First-principles data

GaP (F-43m, no. 216), substitutional Zn on the Ga site at the P-core 30° Shockley partial, Burgers vector 1/6⟨112⟩, line along ⟨110⟩, glide plane (111), core structure: glide set, with its core atoms paired along the line, one defect per 15.4 Å of line by r²SCAN -> nearest-neighbor distance of Zn at the dislocation core, charge state -1 2.36 Å, q_Löwdin(Zn) at the dislocation core, defect charge q = -1 1.27 e, distance of the lowest-energy site from the dislocation core centre, charge state -1 1.8 Å, excess Voronoi volume, in the undecorated dislocation core, of the lowest-energy site for defect charge -1 9.5 %